Simulation summary

| compound | symmetry | case | theory | remark | result | experiment |
|---|---|---|---|---|---|---|
| MnF3 | C2/c | (100) surface, ending in half a plane of F over F and Mn | r2SCAN+U | - | moment within spheres of topmost atoms (Mn) 3.23 μB | - |
| barium hexafluorostannate (BaSnF6) | R-3 | (11-20) facet, top layer F, then F, F and BaSn, from the bulk band edges | HSE06 | - | ionization energy 11.13 eV | - |
| wurtzite aluminium nitride | P6_3mc | Vac(N)-O(N) complex | HSE06 | - | transition level above valence band (+2/+1) 3.48 eV; transition level below conduction band (+2/+1) 2.11 eV; transition level above valence band (+1/0) 3.91 eV; transition level below conduction band (+1/0) 1.69 eV; transition level above valence band (0/-1) 4.69 eV; transition level below conduction band (0/-1) 0.91 eV | - |
| cobalt disilicide (CoSi2) | Fm-3m | Si-vacancy-assisted migration of Si-site As, fluorite-type | r2SCAN | - | migration barrier (in all three dimensions) 2.03 eV; top of the highest hop in which the guest moves 2.03 eV | - |
| Sr2ZnS3 | Pnma | Zn(Sr) defect, 4c (0.24, 0.25, 0.96) | HSE06 | - | transition level above valence band (+2/0) 0.46 eV; transition level below conduction band (+2/0) 2.91 eV; transition level above valence band (0/-1) 2.86 eV; transition level below conduction band (0/-1) 0.52 eV; transition level above valence band (-1/-2) 3.15 eV; transition level below conduction band (-1/-2) 0.22 eV | - |
| strontium zincate (SrZnO2) | Pnma | Li(Zn) defect | r2SCAN with HSE06 band edges | further charges may be stable | transition level above valence band (0/-1) 0.76 eV; transition level below conduction band (0/-1) 3.09 eV | - |
| Ba2NbF8(130) surface | Cm | top layer F, then 2 F, from the bulk band edges | r2SCAN | - | ionization energy 4.59 eV | - |
| CuAl0.5Ga0.5Se2 | I-42d | random alloy | HSE06 | - | theoretical band gap with spin-orbit coupling 1.73 eV; theoretical gap bowing 0.26 eV | undoped CuAl0.5Ga0.5Se2 (alloy): band gap 2.21 eV (single crystal, 10 K, from A exciton series, wavelength-modulated reflectivity) |
| indium orthovanadate-V | - | Va(V)^0 defect, μ_V at the V-rich limit | r2SCAN | - | unrelaxed formation energy 16.93 eV; change of net moment 1 μB | - |
| rock-salt ScS | Fm-3m | (110) surface, ending in ScS over ScS | r2SCAN | - | tensile surface stress averaged over directions 1.3 N/m | - |
| InxY1−xN (x = 0.867) | P6_3mc | disordered solid solution | r2SCAN | - | volume 15.9 Å³ per atom | - |
| MnIn2Zr2S6(001) surface | C2/m | top layer a half-occupied layer of In, then 3 S | r2SCAN | - | surface energy 0.07 J/m² | - |
| hafnium zirconate (HfZrO4) | Pc | Sc(Hf)-Al(Hf) complex, ordered alloy phase | HSE06 | the host may rearrange around Al_Hf–Sc_Hf(0) | binding energy (positive if they attract) (Al_Hf(0) + Sc_Hf(0) → Al_Hf–Sc_Hf(0)) 1.35 eV | - |
| CdZnSe2 | Cm | Cd(i) defect | HSE06 | further charges may be stable | transition level above valence band (+2/+1) 1.78 eV; transition level below conduction band (+2/+1) 0.07 eV; transition level above valence band (+1/0) 1.83 eV; transition level below conduction band (+1/0) 0.02 eV | - |
| In3AlP4 | P-43m | (110) surface, ending in InAlP2 over P, from the bulk band edges | r2SCAN | - | ionization energy 5.63 eV | - |
| TmFeO3 | Pnma | (001) surface, ending in O over 2 O and Tm | r2SCAN+U | 4f levels left out | empty surface states below conduction bottom 0.19 eV; tensile surface stress averaged over directions 4.9 N/m | - |
| C5H10CuO6(001) surface | P2_1 | top layer O, then 2 H, from the bulk band edges | HSE06 | - | ionization energy 7.59 eV | - |
| cubic Sc2O3 | Ia-3 | Al on Sc's site next to Mg on Sc's site | PBE0 | - | transition level above valence band (0/-1) 1.33 eV | - |
| Sc1.5Ti1.5InN | Pm-3m | disordered solid solution | r2SCAN | - | volume 16.2 Å³ per atom | - |
| iridium(IV) sulfide (IrS2) | Pnma | As(S) defect, Wyckoff 4c, x = 0.26, y = 0.25, z = 0.68, in the chemical potential limit that most favors the defect | r2SCAN with HSE06 band edges | - | formation energy with Fermi level at valence band top (charge 0) 1.07 eV; formation energy with Fermi level at valence band top (charge -1) 1.13 eV | - |
| Dy3CuGeSe7 | P63, no. 173 | dysprosium antisite on the copper site, under the most favorable growth conditions for the defect | r2SCAN with HSE06 band edges | further charges may be stable | formation energy with Fermi level in mid gap 1.90 eV | - |
| Cd4Te3Se | Pmm2 | F on Se's site | HSE06 | further charges may be stable | transition level above valence band (+1/-1) 1.29 eV; transition level below conduction band (+1/-1) 0.10 eV | - |
| Li5TaO5 | C2/m | self-trapped hole | r2SCAN | - | trapping energy 0.81 eV; level above valence band 2.28 eV; distortion energy 1.47 eV; hopping barrier 0.27 eV | - |
| Ta3N5 | Cmcm | (001) surface, ending in half a plane of TaN over N | r2SCAN | - | tensile surface stress averaged over directions 0.7 N/m | - |